Calculated properties

According to MACE-MPA-0 (machine-learned potential), ZnGa2SnO6 [R3] has a bulk modulus of 173 GPa.

According to LDA, Nb2O5 [P-1] (P = 8 GPa) has a mean electron mass of 1.40 m_e. Measurements on Nb2O5 (α) find an electron mass of 4 m_e (oxygen-deficient, n-type, Seebeck effect).

According to LDA, NbSn4S8Se2 [P3m1] (+1.5% shear strain between [11-20] and [0001]) has a theoretical band gap of 0.00 eV.

According to PBEsol, SbNO [I212121] ([001] axis strained by -4.5%, remaining dimensions unchanged) has a mean electron mass of 0.40 m_e.

At the r2SCAN level, HfZrO4 [P-4m2] (+1.2% biaxial strain parallel to (001)) shows an energy relative to the unstrained cell of 5.441 meV/atom and a mean in-plane stress, positive in tension of 6.997 GPa.

According to r2SCAN, Mg4HgO5 [C2/m] has a mean distance from the Mg site to its 6 nearest neighbours of 2.145 Å.

According to r2SCAN, Zr3Ga3Al2 [Pmmm] has a lattice constant a of 4.020 Å, a lattice constant b of 4.204 Å, a lattice constant c of 8.587 Å, a density of 6.142 g/cm³, a mean distance to the nearest neighbour of 2.842 Å and a shortest distance from Ga to its first shell of neighbours of 2.781 Å.

According to rVV10, NbSeSH [R3m] has a mean electron mass of 0.73 m_e.